Computed values

Calculations on chalcopyrite BeCN2 (carriers: holes) with PBEsol, with the gap widened to HSE06's yield an electronic permittivity with the gap widened to HSE06's of 4.4 and a static permittivity with the gap widened to HSE06's of 6.7.
Calculations on hexagonal MoWTe2Se2 (space group P-6m2) (carriers: holes) with PBEsol, with the gap widened to HSE06's yield an electronic permittivity with the gap widened to HSE06's of 14.1 and a static permittivity with the gap widened to HSE06's of 14.9.
Calculations on TlYS2 (space group R-3m) (carriers: both) with PBEsol, with the gap widened to HSE06's yield an electronic permittivity with the gap widened to HSE06's of 6.7 and a static permittivity with the gap widened to HSE06's of 25.3.
With PBEsol, with the gap widened to HSE06's, we obtain for 3R-tungsten(IV) selenide (carriers: electrons) an electronic permittivity with the gap widened to HSE06's of 11.1 and a static permittivity with the gap widened to HSE06's of 11.3.